Computed values

Calculations on polar orthorhombic (Pca21) ZrO2 with Fe on 18.8% of the cation sites and compensating vacancies on 4.69% of the O sites (stress-free, one quasi-random Zr26Fe6O61 cell, lowest unconstrained path found for polarization reversal in 32 formula units) with r²SCAN+rVV10 (remark: not checked against measurements; the path passes a structure below both polar states; the saddle is unconfirmed; its saddle is one of uniform reversal) yield an energy barrier to polarisation reversal, ΔEb of 5.1 meV per formula unit.
With DFT-LDA, we obtain for anatase-type TiO2 with Zr occupying 1 of the Ti sites in 8 formula units ((101) film at -2% biaxial strain, space group Cm, the ideal anatase cell's axes, single domain at 0 K and fixed strain) (remark: the same calculation in r2SCAN+rVV10 missed its lab check) an out-of-plane dielectric constant between fields of ±1 MV/cm of 62.8, a field-induced polarization perpendicular to the film at 1 MV/cm, for the stiffer field polarity of 5.03 μC cm⁻² and an electrostatic energy density stored at 1 MV/cm in the dielectrically stiffer direction along the film normal of 2.46 J/cm³.
Calculations on H substituting for one Si atom at a depth of 3.0 Å in Co/Si-terminated CoSi(100) (H sits at the side of the vacancy, whose formation is included) with RPBE on rescaled rev-vdW-DF2 geometries (remark: the same calculation in rev-vdW-DF2 missed its lab check on pure metals) yield an E_segr from a like site at 4.4 Å depth to this site (negative if exothermic) of 0.01 eV.
With transition-state theory on RPBE with PBEsol's prefactor, we obtain for a single Ir adatom at a B step (with a triangular microfacet) of Ru(0001) (remark: the same calculation in r2SCAN+rVV10 missed its lab check on barriers) a Γ_edge per path for hops along the step foot at 25 °C of 0.56 s⁻¹, a Γ_edge per path for hops along the step foot at 100 °C of 170 s⁻¹, a Γ_edge per path for hops along the step foot at 250 °C of 110000 s⁻¹ and a Γ_edge per path for hops along the step foot at 400 °C of 4.1e+06 s⁻¹.
Calculations on the gas-phase reaction Mg(NEt2)2 → MgH(NEt2) + EtN=CHMe with r²SCAN-D4//PBE0-D3(BJ) (remark: not checked against measurements; the saddle lies below the separated products) yield a one-step enthalpic barrier at 298 K of 110.4 kJ/mol.
Calculations on the gas-phase dissociation Rh(allyl)(CO)2⁻ → Rh(allyl)(CO)⁻ + CO with ωB97M-V//ωB97X-D3(BJ) (remark: not checked against measurements) yield a dissociation energy at 0 K of 1.27 eV.
Calculations on C randomly substituted for N in ZrN in Fm-3m (5.8 defects per 100 lattice sites, i.e. 12% of the N sublattice) with DFT (PBEsol) yield an RMS atomic displacement from lattice sites of 0.02 Å and a largest principal strain against the perfect crystal at equal volume (in any cell, uncertain by up to 2 points) of 0.2 %.
Calculations on substitutional C on the N site (C_N) in wurtzite AlN in P63mc (charge state -1, free-carrier scattering neglected, defect concentration 1 × 10²⁰ cm⁻³) with HSE06 (partly with r²SCAN force constants) + T-matrix and Boltzmann transport (remark: the same calculation in r2SCAN missed its lab check on dopants that give free carriers; the change in the bonds probably reaches beyond the atoms calculated) yield an average phonon-defect relaxation rate 1/τ at 2 THz, mass mismatch only of 0.00061 ns⁻¹, an average phonon-defect relaxation rate 1/τ at 3 THz, mass mismatch only of 0.0030 ns⁻¹, an average phonon-defect relaxation rate 1/τ at 4 THz, mass mismatch only of 0.0095 ns⁻¹, an average phonon-defect relaxation rate 1/τ at 6 THz, mass mismatch only of 0.052 ns⁻¹, an average phonon-defect relaxation rate 1/τ at 8 THz, mass mismatch only of 0.25 ns⁻¹ and an average phonon-defect relaxation rate 1/τ at 12 THz, mass mismatch only of 0.16 ns⁻¹.